formula & space group & case & method & remark & N(E) within ~0.4 eV of E$_F$ [states/eV per atom] \\
\hline
ordered W$_{0.25}$Mo$_{0.75}$P$_{1.5}$As$_{0.5}$ & #8 & Sn incorporated on the P sublattice (SnP) (site 2 of 6), site fraction 1/18 & r2SCAN meta-GGA & - & 0.221 \\
Pd$_5$Au$_2$Cu & #139 & neutral vacancy on the Cu sublattice (VCu), supercell of 32 atoms & r2SCAN+SOC & - & 1.025 \\
hexagonal zirconium monophosphide & #194 & Sc incorporated on the Zr sublattice (ScZr), 6.25% Sc doping & MGGAC & doubtful: differences from other cells or methods may come from unequal k-meshes, smearings or other settings & 0.306 \\
niobium monosulfide (NbS) & #164 & Ti incorporated on the Nb sublattice (TiNb), site fraction 1/18 & r2SCAN meta-GGA & - & 0.605 \\